Simulation summary

Calculations on Cl-adsorbed Pd(110) (θ = 9.3 Cl/nm², initially adsorbate-free surface) (cell area 0.86 nm²) with rev-vdW-DF2//r2SCAN+rVV10 (remark: a rebuilt layer, which a real surface needn't reach; its electronic state is in doubt; r2SCAN+rVV10 missed its lab check on level shifts; r2SCAN+rVV10's magnetism here may be an artefact) yield a WF of 6.09 eV and a ΔWF vs. unmodified surface of 1.05 eV. Calculations on a freestanding 0.87-nm-diameter nanowire oriented along the [10-10] direction of osmium (P6₃/mmc) (20 atoms per unit cell) with RPBE on rescaled r2SCAN geometries (remark: this method missed its lab check on elements' work functions) yield a Φ of 4.58 eV. Calculations on Br-adsorbed Au(100) (θ = 11.9 Br/nm², initially adsorbate-free surface) (cell area 1.34 nm²) with r2SCAN+rVV10 (remark: a rebuilt layer, which a real surface needn't reach; this method missed its lab check on level shifts) yield a WF of 6.21 eV and a ΔWF vs. unmodified surface of 1.09 eV. With r2SCAN+rVV10, we obtain for Ir lattice-matched in-plane to an Au(100) substrate (1 ML coverage) an electron work function of 5.85 eV, a shortest bond from the contact layer to a substrate Au atom of 2.78 angstrom, a Bader partial charge per atom in the first layer of 0.01 e, a magnitude of the Hirshfeld spin moment per top-layer atom of 1.27 μ_B and a d-band center of the top layer relative to the Fermi level of -1.55 eV. With r2SCAN+rVV10, we obtain for Os lattice-matched in-plane to an Ir(110) substrate (3 monolayers) an electron work function of 4.67 eV, a shortest bond from the contact layer to a substrate Ir atom of 2.69 angstrom, a Bader partial charge per atom in the first layer of 0.19 e, a magnitude of the Hirshfeld spin moment per top-layer atom of 0.00 μ_B and a d-band center of the top layer relative to the Fermi level of -1.76 eV. With RPBE on rescaled r2SCAN geometries, we obtain for a freestanding 0.44-nm-diameter nanowire oriented along the [100] direction of tantalum arsenide (I4₁md) (3 atoms per unit cell, composition TaAs₂) (remark: this method missed its lab check on elements' work functions; the relaxation wasn't fully converged) a Φ of 4.24 eV. Calculations on initially bare Al(111), after adsorbing 4.8 O per nm² (0.83 nm² cell) with rev-vdW-DF2//r2SCAN+rVV10 (remark: r2SCAN+rVV10 missed its lab check on level shifts) yield a WF of 4.27 eV and a ΔWF vs. unmodified surface of 0.03 eV. Calculations on a suspended (110)-oriented film, 0.45 nm in thickness, of molybdenum (Im-3m) (2-layer slab) with DFT-r2SCAN (remark: this method missed its lab check on elements' work functions) yield a Φ of 4.46 eV.